In3Te2 (space group R-3m), (0001) surface
functional: r2SCAN+rVV10
surface energy: 0.39 J/m^2

Sc$_3$Te$_2$Se$_2$ (space group C2/m), element: Sc
functional: r2SCAN, harmonic
1D u$_{rms}$(Sc) at 298 K (r2SCAN): 0.095 Å

KPd$_6$Se$_2$ (space group R$\bar{3}$m)
functional: r²SCAN
net magnetic moment μ: 0.00 Bohr magnetons per atom

Tb3In5S12 (space group P21/m)
functional: HSE06, of the electrons alone, at long wavelengths
birefringence magnitude: 0.103
optical index n: 2.589

Sc$_4$GeSe$_3$ (space group I4/mmm)
functional: r²SCAN
shear modulus: 56 GPa
elastic modulus: 137 GPa

Mo$_5$Se$_4$ (space group I4/m), spin polarization neglected
functional: r²SCAN
theoretical density: 7.72 g/cc
cohesion energy: 4.53 eV atom⁻¹
density of states at the Fermi energy: 0.33 per eV per atom

AgZnGaTe$_3$ (space group Cm)
functional: HSEsol
E$_f$: -0.42 eV atom⁻¹

DyCrTeO6 (space group P-31c)
functional: r2SCAN+U
E$_f$: -2.42 eV atom⁻¹